According to r2SCAN meta-GGA, SrNi3 [Pmmn, #59] has a 3d-projected electron count per Ni site in the occupied bands of 8.9 and a band center ε_3d − E_F of occupied Ni states of -1.85 eV.
According to r2SCAN meta-GGA, HfZrCoAs [P21/m, #11] has a 4s-projected electron count per As site in the occupied bands of 1.5, a band center ε_4s − E_F of occupied As states of -12.08 eV, a 4p-projected electron count per As site in the occupied bands of 3.8 and a band center ε_4p − E_F of occupied As states of -4.19 eV.
At the r2SCAN meta-GGA level, Mg2IrCu3 [R-3m, #166] shows a 5d-projected electron count per Ir site in the occupied bands of 8.6, a band center ε_5d − E_F of occupied Ir states of -2.34 eV, a 3d-projected electron count per Cu site in the occupied bands of 9.8 and a band center ε_3d − E_F of occupied Cu states of -2.96 eV.
At the r2SCAN meta-GGA level, Mg2ZrRh4Ga [P4/mmm, #123] shows a 4d-projected electron count per Zr site in the occupied bands of 2.9, a band center ε_4d − E_F of occupied Zr states of -3.04 eV, a 4d-projected electron count per Rh site in the occupied bands of 8.6, a band center ε_4d − E_F of occupied Rh states of -2.56 eV, a 4s-projected electron count per Ga site in the occupied bands of 1.2 and a band center ε_4s − E_F of occupied Ga states of -7.25 eV.
According to r2SCAN meta-GGA, La2MnNi4Ge3 [P-4m2] has a 5d-projected electron count per La site in the occupied bands of 2.3, a band center ε_5d − E_F of occupied La states of -2.67 eV, a 4f-projected electron count per La site in the occupied bands of 0.2, a band center ε_4f − E_F of occupied La states of -1.87 eV, a 3d-projected electron count per Mn site in the occupied bands of 5.5 and a band center ε_3d − E_F of occupied Mn states of -3.16 eV.
According to r2SCAN meta-GGA, ScAu4In [C2/m, #12] has a 3d-projected electron count per Sc site in the occupied bands of 1.9, a band center ε_3d − E_F of occupied Sc states of -2.75 eV, a 5d-projected electron count per Au site in the occupied bands of 9.6, a band center ε_5d − E_F of occupied Au states of -4.80 eV, a 5s-projected electron count per In site in the occupied bands of 1.4 and a band center ε_5s − E_F of occupied In states of -5.83 eV.
According to r2SCAN meta-GGA, NaMoSbO5 [P21/c] has a 2p-projected electron count per O site in the occupied bands of 4.9 and an occupied O 2p band centre relative to the VBM of -2.56 eV.
According to r2SCAN+rVV10, Ca3In5Br12 [P-62m] has a 5s-projected electron count per In site in the occupied bands of 1.8, a band center ε_5s − E_F of occupied In states of -2.72 eV, a 5p-projected electron count per In site in the occupied bands of 0.9, a 4p-projected electron count per Br site in the occupied bands of 5.5 and a band center ε_4p − E_F of occupied Br states of -2.72 eV.
At the r2SCAN meta-GGA level, LuCuAl [P-62m, #189] shows a 5d-projected electron count per Lu site in the occupied bands of 2.3, a band center ε_5d − E_F of occupied Lu states of -2.35 eV, a 4f-projected electron count per Lu site in the occupied bands of 14, a band center ε_4f − E_F of occupied Lu states of -4.75 eV, a 3d-projected electron count per Cu site in the occupied bands of 9.7 and a band center ε_3d − E_F of occupied Cu states of -3.57 eV.
According to r2SCAN+U+rVV10, C4H6MnO5 [Pna21, #33] has a 2p-projected electron count per O site in the occupied bands of 4.8 and an occupied O 2p band centre relative to the VBM of -4.61 eV.
According to r2SCAN meta-GGA, PbAt4O12 [P-1] has a 2p-projected electron count per O site in the occupied bands of 4.9 and an occupied O 2p band centre relative to the VBM of -2.09 eV.
According to r2SCAN meta-GGA, bilayer iridate Sr3Ir2O7 [I4/mmm, #139] has a 5d-projected electron count per Ir site in the occupied bands of 6.7, a band center ε_5d − E_F of occupied Ir states of -4.17 eV, a 2p-projected electron count per O site in the occupied bands of 5.1 and a band center ε_2p − E_F of occupied O states of -4.29 eV.
At the r2SCAN+rVV10 level, YAsS3 [Ama2, #40] shows a 4d-projected electron count per Y site in the occupied bands of 1.6, a 4s-projected electron count per As site in the occupied bands of 1.8, an occupied As 4s band centre relative to the VBM of -10.28 eV, a 4p-projected electron count per As site in the occupied bands of 2.7, a 3p-projected electron count per S site in the occupied bands of 4.6 and an occupied S 3p band centre relative to the VBM of -2.51 eV.
According to r2SCAN+rVV10, Ag2HgSiTeSe3 [Cm, #8] has a 4d-projected electron count per Ag site in the occupied bands of 9.9, an occupied Ag 4d band centre relative to the VBM of -3.71 eV, a 5d-projected electron count per Hg site in the occupied bands of 10, an occupied Hg 5d band centre relative to the VBM of -7.09 eV, a 3p-projected electron count per Si site in the occupied bands of 2.3 and a 5s-projected electron count per Te site in the occupied bands of 1.8.
At the r2SCAN+U+rVV10 level, Fe3Cl8 [C2/m] shows a 3d-projected electron count per Fe site in the occupied bands of 6.0, an occupied Fe 3d band centre relative to the VBM of -4.92 eV, a 3p-projected electron count per Cl site in the occupied bands of 5.5 and an occupied Cl 3p band centre relative to the VBM of -2.11 eV.
At the r2SCAN+rVV10 level, C17H19IrOS [P-1, #2] shows a 2p-projected electron count per O site in the occupied bands of 4.6, an occupied O 2p band centre relative to the VBM of -4.57 eV, a 3p-projected electron count per S site in the occupied bands of 4.2 and an occupied S 3p band centre relative to the VBM of -3.64 eV.
According to r2SCAN meta-GGA, Zr2Co3Ni4 [Fmmm] has a 4d-projected electron count per Zr site in the occupied bands of 3.2, a band center ε_4d − E_F of occupied Zr states of -2.65 eV, a 3d-projected electron count per Co site in the occupied bands of 7.8, a band center ε_3d − E_F of occupied Co states of -2.64 eV, a 3d-projected electron count per Ni site in the occupied bands of 8.8 and a band center ε_3d − E_F of occupied Ni states of -1.85 eV.
At the r2SCAN+rVV10 level, C13H11ClO3 [P21, #4] shows a 3p-projected electron count per Cl site in the occupied bands of 5.1 and an occupied Cl 3p band centre relative to the VBM of -3.27 eV.
According to r2SCAN meta-GGA, BaSr3Ag [Cm, #8] has a 5p-projected electron count per Ba site in the occupied bands of 6.0, an occupied Ba 5p band centre relative to the VBM of -14.56 eV, a 4d-projected electron count per Ag site in the occupied bands of 9.9 and an occupied Ag 4d band centre relative to the VBM of -4.95 eV.
According to r2SCAN meta-GGA, LaYPt4 [F-43m, #216] has a 5d-projected electron count per Pt site in the occupied bands of 8.9 and a band center ε_5d − E_F of occupied Pt states of -3.60 eV.
According to r2SCAN+rVV10, CsGdSe4 [P4/nbm, #125] has a 5p-projected electron count per Cs site in the occupied bands of 6.0, an occupied Cs 5p band centre relative to the VBM of -9.06 eV, a 5d-projected electron count per Gd site in the occupied bands of 1.9, a 4f-projected electron count per Gd site in the occupied bands of 7.1, an occupied Gd 4f band centre relative to the VBM of -5.30 eV and a 4p-projected electron count per Se site in the occupied bands of 4.5.
At the r2SCAN+rVV10 level, C22H28N2O2S2 [C2, #5] shows a 2p-projected electron count per C site in the occupied bands of 2.8, an occupied C 2p band centre relative to the VBM of -5.24 eV, a 1s-projected electron count per H site in the occupied bands of 0.7, an occupied H 1s band centre relative to the VBM of -5.77 eV, a 2p-projected electron count per O site in the occupied bands of 4.3 and an occupied O 2p band centre relative to the VBM of -4.17 eV.
According to r2SCAN+rVV10, monoclinic L-histidine (C6H9N3O2) has a 2p-projected electron count per C site in the occupied bands of 2.6, an occupied C 2p band centre relative to the VBM of -5.45 eV, a 1s-projected electron count per H site in the occupied bands of 0.6, an occupied H 1s band centre relative to the VBM of -6.75 eV, a 2p-projected electron count per O site in the occupied bands of 4.7 and an occupied O 2p band centre relative to the VBM of -3.16 eV.
At the r2SCAN meta-GGA level, ScZr2Au [P4mm, #99] shows a 3d-projected electron count per Sc site in the occupied bands of 1.8, a band center ε_3d − E_F of occupied Sc states of -1.57 eV, a 4d-projected electron count per Zr site in the occupied bands of 3.1, a band center ε_4d − E_F of occupied Zr states of -1.35 eV, a 5d-projected electron count per Au site in the occupied bands of 9.6 and a band center ε_5d − E_F of occupied Au states of -5.23 eV.
According to r2SCAN+rVV10, La2Pt2Bi [P4/mbm, #127] has a 5d-projected electron count per La site in the occupied bands of 2.1, a band center ε_5d − E_F of occupied La states of -2.93 eV, a 4f-projected electron count per La site in the occupied bands of 0.2, a band center ε_4f − E_F of occupied La states of -2.20 eV, a 5d-projected electron count per Pt site in the occupied bands of 9.0 and a band center ε_5d − E_F of occupied Pt states of -3.20 eV.
At the r2SCAN meta-GGA level, Sr2Pd3Al9 [C2/c, #15] shows a 4d-projected electron count per Pd site in the occupied bands of 9.3, a band center ε_4d − E_F of occupied Pd states of -4.15 eV, a 3p-projected electron count per Al site in the occupied bands of 2.3 and a band center ε_3p − E_F of occupied Al states of -3.26 eV.
At the r2SCAN+U level, Mg2MnPuO6 [R3, #146] shows a 2p-projected electron count per O site in the occupied bands of 5.0 and an occupied O 2p band centre relative to the VBM of -2.96 eV.
According to r2SCAN meta-GGA, La2Nb2O5Se2 [I4/mmm, #139] has a 5d-projected electron count per La site in the occupied bands of 1.4, a band center ε_5d − E_F of occupied La states of -4.78 eV, a 4f-projected electron count per La site in the occupied bands of 0.2, a band center ε_4f − E_F of occupied La states of -3.71 eV, a 4d-projected electron count per Nb site in the occupied bands of 2.9 and a band center ε_4d − E_F of occupied Nb states of -5.09 eV.
At the r2SCAN+U level, NiCoSnF6 [P312, #149] shows a 3d-projected electron count per Ni site in the occupied bands of 8.1, an occupied Ni 3d band centre relative to the VBM of -3.08 eV, a 3d-projected electron count per Co site in the occupied bands of 7.1, an occupied Co 3d band centre relative to the VBM of -2.69 eV, a 5s-projected electron count per Sn site in the occupied bands of 1.9 and an occupied Sn 5s band centre relative to the VBM of -3.37 eV.
At the r2SCAN meta-GGA level, Sc3NiRh2Ga3 [P-62m, #189] shows a 4s-projected electron count per Ga site in the occupied bands of 1.2, a band center ε_4s − E_F of occupied Ga states of -6.66 eV, a 4p-projected electron count per Ga site in the occupied bands of 2.4 and a band center ε_4p − E_F of occupied Ga states of -2.93 eV.
According to r2SCAN meta-GGA, BiIrO4 [C2/c, #15] has a 2p-projected electron count per O site in the occupied bands of 4.9 and a band center ε_2p − E_F of occupied O states of -4.19 eV.
According to r2SCAN meta-GGA, CrAg8 [I4/mmm] has a 3d-projected electron count per Cr site in the occupied bands of 5.0, a band center ε_3d − E_F of occupied Cr states of -1.47 eV, a 4d-projected electron count per Ag site in the occupied bands of 9.9 and a band center ε_4d − E_F of occupied Ag states of -4.84 eV.